Simulation summary

With PBEsol ΔSCF on r²SCAN+rVV10 geometries, we obtain for an N atom (in C2H6N; bonded to 2 C, and to Si of the surface) of the adsorbed product of the step HfCp(NMe2)3 → Hf(C5H5)(NMe2)2* + NMe2* on bare Si(100), with buckled dimers (p(2×2)) (coverage 0.85 per nm²) (remark: its lab check passed, but had no case like this; the product may have lower forms) a N 1s binding energy (referenced to the vacuum level of the adsorbate-free surface, calibrated to one measured line) of 403.22 eV. Calculations on a cobalt-on-beryllium substitution (Co_{Be}) in wurtzite BeO with r2SCAN (remark: this charge state isn't settled) yield a nearest-neighbour Co–O distance, charge state +2 of 1.77 angstrom and a magnitude of the Co displacement from its lattice site for defect charge +2 of 0.29 angstrom. With LAK on r²SCAN geometries, we obtain for a Ga atom (neighbours O at 1.83, 1.83, 1.86 and 1.87 Å; nearest metal Zn at 3.12 Å; 4.72 Å from the defect) at an O vacancy (charge +1; the missing O was bonded to 2 Ga and 2 Zn; nearest metals Ga at 1.9 Å, Zn at 1.9 Å, Zn at 2.5 Å, Zn at 3.0 Å and Ga at 3.1 Å) in gallium zinc oxide (amorphous, 1 Ga per 1 Zn) (remark: a learned potential made the glass; this form is never the stable one in HSE06) an integrated s spin density within the atom's PAW sphere of 0.007 electrons, a spin-up minus spin-down p occupancy of the atom's PAW sphere of 0.006 electrons and a d-orbital spin population in the atom's PAW sphere of 0.001 electrons. With ωB97M-V//ωB97X-D3(BJ), we obtain for the gas-phase dissociative ionization e⁻ + AsHCl2 → AsCl2 + H⁺ + 2 e⁻ (remark: not checked against measurements) a thermodynamic energy threshold E_thr at 0 K of 16.19 eV. With ωB97M-V//ωB97X-D3(BJ), we obtain for gaseous RhOI2⁻ (triplet, anion of: diiodooxorhodium) (remark: the singlet is spin-contaminated, so the true gap is probably about twice this) an E(singlet) − E(triplet) of 0.26 eV. With HSE06 on r²SCAN geometries, we obtain for β-Ga2O3:Cl (C2/m) with [Cl] = 3.2×10²¹ cm⁻³ (5.56% of the O sites) (periodic array of neutral dopants, site beside 3 Ga (1 of them tetrahedral), at the undoped r2SCAN lattice, no spin-orbit coupling) (remark: this method missed its lab check) an increase in the optical gap ΔE_g,opt (undoped host, rigid bands, equal electron density) of 1.958 eV, an electron effective mass from the plasma frequency (undoped host, rigid bands, same n) of 0.564 m_e and an unscreened ħω_p (undoped host, rigid bands, same electron concentration) of 2.78 eV. With LAK ΔSCF on r²SCAN geometries, we obtain for an O atom (of a hydroxyl; neighbours In at 2.12 Å (which has 6 O), In at 2.20 Å (5 O), Zn at 2.27 Å (5 O); H at 0.987 Å; 0.99 Å from the defect) at interstitial H (charge -1; as a hydroxyl; nearest metals Zn at 2.6 Å, In at 2.7 Å, In at 2.7 Å, In at 2.8 Å and Zn at 3.0 Å) in amorphous In-Ga-Zn oxide (In:Ga:Zn = 2:1:2) (remark: a learned potential made the glass; metals trap two of the electrons, and in HSE06 such forms are almost never as stable as charge +1; includes a lasting rearrangement of the glass; without the cell's charged background, about 0.2 eV higher per unit of positive charge) an O 1s binding energy relative to the average for oxygen in the defect-free film of 0.65 eV. With r2SCAN, we obtain for Ir (fcc) sigma-3 (111)[1-10] symmetric tilt grain boundary containing S (solute concentration at the boundary of 1 atom/0.77 nm²) (remark: not checked against measurements) a free surface segregation energy E_seg (bulk Ir substitutional reference, as-cleaved solute site, exothermic negative) of -3.26 eV. With r²SCAN+rVV10//rev-vdW-DF2, we obtain for adsorbed Al(CH3)I2 on Al-terminated θ-CuAl2(001) (remark: the same calculation in rev-vdW-DF2 missed its lab check) an E_ad (negative = bound) of -1.91 eV and a formation energy relative to Al(s), CH4(g), HI(g) and H2(g) of -3.23 eV. Calculations on off-center Si on the Sc site in ScSi in #63 with r²SCAN + dilute-defect thermodynamics (remark: not checked against measurements) yield an E_f,eff (low T, stoichiometric composition) of 2.97 eV. Calculations on a C atom (bonded to 3 H and N; one of 4 alike) of gaseous bis(dimethylamino)dimethylsilane (SiMe2(NMe2)2) (in the isolated-molecule limit) with r²SCAN ΔSCF on r²SCAN+rVV10 geometries yield a C 1s ionization potential (IP, relative to vacuum, aligned to one experimental line) of 291.00 eV, a C 1s chemical shift referenced to the carbon atom bonded to 4 H in the free CH4 molecule of 0.16 eV, a ΔBE_initial(C 1s) vs. C bonded to 4 H in CH4(g) of 0.90 eV and a final-state contribution to the C 1s core-level shift relative to C bonded to 4 H in gas-phase CH4 of -0.74 eV. Calculations on interstitial N in a stack of monoclinic HfO2(001) between TaN(001) electrodes (2.2 Å from the electrode's outer plane at interface 1, 7.5×10¹³ per cm²) with HSE06 (remark: one site in one model; includes another atom's leaving its site; includes a wider rearrangement of the stack; not checked against measurements) yield a formation energy with the electron reservoir at the electrode Fermi level and N2 molecules as the atomic reservoir of -3.66 eV.